* addition channel of the gas-phase MoO₂I₂ + SiH₂Cl₂ reaction leading to MoO(SiH₂ClO)ClI₂: transition-state theory with Eckart tunneling on ωB97M-V//ωB97X-D3(BJ) (remark: not checked against measurements; may be far slower at low pressure) log10 of the rate constant in cm³ molecule⁻¹ s⁻¹ (100 °C, high-pressure limit) -26.6, log10 of the rate constant in cm³ molecule⁻¹ s⁻¹ (200 °C, high-pressure limit) -24.3, log10 of the rate constant in cm³ molecule⁻¹ s⁻¹ (300 °C, high-pressure limit) -22.7, log10 of the rate constant in cm³ molecule⁻¹ s⁻¹ (400 °C, high-pressure limit) -21.6
* baddeleyite-type hafnium dioxide, cobalt substituting for hafnium (Co_Hf), charge +2, spin 3/2, about C1 symmetry, nucleus: O with 1 Co at 1.90 Å and 3 Hf at 2.17 to 2.29 Å, 1.9 Å from the atom with the most spin: DD-PBE0 on HSE06 geometries (remark: a lower, rearranged state exists; the ground state is unsure) isotropic ¹⁷O hyperfine coupling a 2.46 MHz, axial ¹⁷O hyperfine coupling b (A∥ = a + 2b) 3.24 MHz, quadrupole coupling eQVzz/h of ¹⁷O -6.28 MHz, net spin on the atom (in its Voronoi cell) -0.067 electrons
* alpha-quartz silicon(IV) oxide [P3₂21, trigonal], silicon vacancy (V_Si), charge -4, atom: Si with 5 O at 1.66 to 1.85 Å and 1 Si at 2.50 Å, 1.8 Å from the defect: HSE06 ΔSCF on r2SCAN geometries (remark: such values missed their lab check; an unsure alignment; the frozen core may make Si's shifts 10 to 20% too large) core-level Si 2p binding-energy shift (relative to the perfect crystal) -2.70 eV
* amorphous InGaZnO₄ cooled from the melt at 270 K/ps, In atom (bonded to 6 O; 2.21 Å from the defect) at an O vacancy holding one H (charge +1; as H on metal; the missing O was bonded to 1 In and 2 Zn; nearest metals Zn at 1.8 Å, In at 2.2 Å, Zn at 2.3 Å, In at 2.8 Å and Ga at 3.1 Å): LAK on r2SCAN geometries (remark: such values missed their lab check, which had only other elements; a learned potential made the glass; includes a lasting rearrangement of the glass; the sign means little, as η is near 1) quadrupole coupling C_Q of ¹¹⁵In -208 MHz